{"compound": "wurtzite AlAs(11-20) slab", "system": "10.0 Å thin film", "experimental value": "AlAs (F-43m): ionisation energy = 6 eV", "method": "DFT (PBE)", "VBM depth below vacuum [eV]": 5.45}
{"compound": "wurtzite AlN(10-10) slab", "space_group": "P6₃mc", "system": "8.1 Å thin film", "experimental value": "AlN (P63mc): ionisation energy = 9.5 eV (air-exposed epitaxial film, unchanged after sputter and anneal, synchrotron ARUPS)", "method": "HSE06@PBE", "VBM depth below vacuum [eV]": 6.56}